When Zn migration by the interstitial mechanism in TaSi2 (space group P6222) is calculated with r2SCAN (remark: not checked against measurements), the migration barrier (along [100]) is 0.85 eV, the migration barrier (in all three dimensions) is 1.54 eV and the solution energy at the highest saddle (against bulk Zn) is 4.78 eV.

When V_Al–V_Y complex in Al₂Y (space group No. 227) is calculated with r2SCAN (remark: this method missed its lab check on diffusion in compounds), the migration barrier is 0.94 eV and the activation energy of diffusion, formation plus migration (stoichiometric crystal at 300 °C) is 4.07 eV.

When Coᵢ diffusion in TiAlN₂ (space group No. 141) (alloy with ordered site occupancies) is calculated with r2SCAN (remark: not checked against measurements), the migration barrier (along [100]) is 1.18 eV, the migration barrier (in all three dimensions) is 1.40 eV and the solution energy at the highest saddle (against bulk Co) is 7.60 eV.

We ran RPBE on r2SCAN geometries on vacancy-assisted Ru migration in Al₃Sc (space group No. 221) (on the Al sublattice, in a pair with one Al vacancy) (remark: not checked against measurements; activation energies built on it missed their lab check) and found that its migration barrier (in all three dimensions) is 1.82 eV and its top of the highest hop in which the guest moves (above the lowest guest-vacancy pair) is 1.82 eV.

We ran r2SCAN on diffusion of the interstitial O along the Σ9 (221)[1-10] symmetric tilt grain boundary in CsCl-type NiAl (remark: not checked against measurements) and found that its migration barrier (along [1-10]) is 0.60 eV, its migration barrier (along [11-4]) is 2.02 eV, its migration barrier in the easiest direction minus the bulk's is 0.54 eV and its migration barrier in the easiest direction minus the bulk's, plus the segregation energy is -1.47 eV.

We ran r2SCAN on a missing Pd atom in Pd₂Si (space group No. 189) (remark: this method missed its lab check on diffusion in compounds; the crystal distorts easily, so it may depend on the cell) and found that its migration barrier (in the basal plane) is 0.90 eV, its activation energy of diffusion, formation plus migration (in the basal plane, stoichiometric crystal at 300 °C) is 1.80 eV, its migration barrier (along c) is 0.79 eV and its activation energy of diffusion, formation plus migration (along c, stoichiometric crystal at 300 °C) is 1.69 eV.

When the Zr adatom on Al-terminated D023 Al3Zr(110) (ideal cut, lowest-energy termination) is calculated with RPBE (remark: the same calculation in r2SCAN missed its lab check on pure metals' adatoms; its lowest form is Zr on Al's site plus Al adatom), the migration barrier (along [-110]) is 1.07 eV, the activation energy of diffusion, formation plus migration (along [-110], stoichiometric crystal at 300 °C) is 2.45 eV and the migration barrier counted from the lowest metastable state on its path (along [-110]) is 0.93 eV.

We ran r2SCAN on diffusion of the W vacancy along the (211) twin boundary in C11b WSi2 (remark: not checked against measurements; may depend on the cell's width) and found that its migration barrier (along [1-20]) is 3.85 eV, its migration barrier (along [21-5]) is 3.85 eV, its migration barrier in the easiest direction minus the bulk's is -2.55 eV and its migration barrier in the easiest direction minus the bulk's, plus the segregation energy is -3.09 eV.

We ran optB86b-vdW on r2SCAN geometries on Gaᵢ diffusion in TiSi₂ (space group No. 70) (axes labelled in order of increasing length, a to c) (remark: not checked against measurements) and found that its migration barrier (along [100]) is 0.46 eV, its migration barrier (in all three dimensions) is 0.54 eV, its solution energy at the highest saddle (against bulk Ga) is 3.18 eV, its energy of the true interstitial above the lowest form, where it takes a host atom's site is 0.20 eV and its migration barrier as a true interstitial, never resting on a host atom's site is 0.33 eV.

We ran r2SCAN on Li migration by the interstitial mechanism in Cu2O (space group Pn-3m) (path: the lowest for long-range travel, charge +1) (remark: not checked against measurements) and found that its migration barrier is 0.08 eV, its migration volume (positive if pressure raises the barrier) is 3.9 Å³, its slope of the migration barrier with tensile biaxial strain in the (001) plane (minimum over orientations) is -21 meV/%, its slope of the migration barrier with tensile biaxial strain in the (001) plane (maximum over orientations) is 10 meV/%, its slope of the migration barrier with tensile strain under uniaxial stress along [110] (minimum over orientations) is -29 meV/% and its slope of the migration barrier with tensile strain under uniaxial stress along [110] (maximum over orientations) is 20 meV/%.

We ran r2SCAN on diffusion of the interstitial H along the Σ13 (510)[001] symmetric tilt grain boundary in rock-salt TiN (remark: not checked against measurements; a path might leave an antisite behind) and found that its migration barrier (along [1-50]) is 3.19 eV, its migration barrier in the easiest direction minus the bulk's is 0.74 eV and its migration barrier in the easiest direction minus the bulk's, plus the segregation energy is -2.35 eV.

When the Al vacancy on Al-terminated Cmmm Al2Ti(110) (ideal surface, lowest-energy termination, a < b setting) is calculated with PBEsol (remark: the same calculation in r2SCAN missed its lab check on pure metals' adatoms; this ideal face wouldn't be stable in equilibrium), the migration barrier (along [001]) is 0.42 eV, the activation energy of diffusion, formation plus migration (along [001], stoichiometric crystal at 300 °C) is 0.62 eV, the migration barrier (across [001]) is 1.61 eV and the activation energy of diffusion, formation plus migration (across [001], stoichiometric crystal at 300 °C) is 1.82 eV.